the reaction Ru(hfac)2(CO)2* → Ru(CF3C(O)CC(CF3)O)(hfac)(CO)2* + H* on Ru(0001) precovered with 0.6 hfac per nm² (1.59 nm² cell, hfac: hexafluoroacetylacetonate) was studied in r2SCAN+rVV10//rev-vdW-DF2 (remark: the same calculation in rev-vdW-DF2 missed its lab check on clean surfaces' barriers), where its transition-state energy relative to that on the clean surface, both referenced to the gas phase equals -0.36 eV.
Within optB88-vdW//rev-vdW-DF2, H$_{2}$O* → OH* + H* on Ir(111) already carrying 2.9 × 10¹⁴ CH$_{2}$CHCH$_{2}$/cm² (1.03 nm² surface supercell) (remark: the same calculation in rev-vdW-DF2 missed its lab check on clean surfaces' barriers; it binds differently on the clean surface) is found to have a transition-state energy relative to that on the clean surface, both referenced to the gas phase of -0.01 eV.
Within rev-vdW-DF2, MoOCl$_{4}$* → MoOCl$_{3}$* + Cl* on Mo(321) already carrying 7.2 × 10¹⁴ CH$_{3}$/cm² (1.11 nm² surface supercell) (remark: this method missed its lab check on clean surfaces' barriers; the saddle has no imaginary mode on a rigid slab; the layer rearranges into a higher form than its reference, and a lower one may exist; the search may have missed a lower arrangement of the layer) is found to have a transition-state energy relative to that on the clean surface, both referenced to the gas phase of 3.79 eV.